{"compound": "amorphous InGaZnO4 cooled from the melt at 270 K/ps", "system": "In atom (bonded to 5 O; to 6 O without the defect; 2.42 Å from the defect) at an O vacancy (charge 0; the missing O was bonded to 2 In and 1 Zn; nearest metals Zn at 1.7 Å, In at 1.9 Å, In at 2.4 Å, Zn at 2.9 Å and Zn at 3.1 Å)", "method": "DFT (r2SCAN)", "remark": "not checked against measurements; a learned potential made the glass; with the core hole its sign may differ", "In 1s binding energy shift without final-state effects, relative to the In average in the defect-free film [eV]": 0.37, "defect-induced initial-state shift in the In 1s binding energy of the same atom [eV]": 0.53}
{"compound": "non-crystalline In–Ga–Zn oxide with [In]:[Ga]:[Zn] = 3:1:2", "system": "In atom (bonded to 6 O; 2.61 Å from the defect) at interstitial H (charge +1; as a hydroxyl; nearest metals In at 2.6 Å, In at 2.6 Å, In at 2.7 Å, In at 3.1 Å and In at 3.3 Å)", "method": "DFT (r2SCAN)", "remark": "not checked against measurements; a learned potential made the glass; without the cell's charged background, about 0.2 eV higher per unit of positive charge; with the core hole its sign may differ", "In 1s binding energy shift without final-state effects, relative to the In average in the defect-free film [eV]": -0.11, "defect-induced initial-state shift in the In 1s binding energy of the same atom [eV]": 0.29}
{"compound": "non-crystalline In–Ga–Zn oxide with [In]:[Ga]:[Zn] = 10:1:1", "system": "In atom (neighbours O at 2.12, 2.15, 2.16, 2.22, 2.38 and 2.63 Å; nearest metal Ga at 3.00 Å; 2.86 Å from the defect) at an O vacancy (charge +2; the missing O was bonded to 3 In; nearest metals In at 2.4 Å, In at 2.6 Å, In at 2.9 Å, In at 2.9 Å and Zn at 3.2 Å)", "method": "DFT (r2SCAN)", "remark": "not checked against measurements; a learned potential made the glass; without the cell's charged background, about 0.2 eV higher per unit of positive charge; with the core hole its sign may differ", "In 1s binding energy shift without final-state effects, relative to the In average in the defect-free film [eV]": 1.04, "defect-induced initial-state shift in the In 1s binding energy of the same atom [eV]": 0.66}
{"compound": "non-crystalline In–Ga–Zn oxide with [In]:[Ga]:[Zn] = 4:1:1", "system": "In atom (bonded to 5 O; 3.48 Å from the defect) at an O vacancy holding one H (charge +1; as H on metal; the missing O was bonded to 4 In; nearest metals In at 2.0 Å, In at 2.3 Å, In at 2.6 Å, In at 2.6 Å and In at 3.5 Å)", "method": "DFT (r2SCAN)", "remark": "not checked against measurements; a learned potential made the glass; without the cell's charged background, about 0.2 eV higher per unit of positive charge; with the core hole its sign may differ", "In 1s binding energy shift without final-state effects, relative to the In average in the defect-free film [eV]": 0.47, "defect-induced initial-state shift in the In 1s binding energy of the same atom [eV]": 0.09}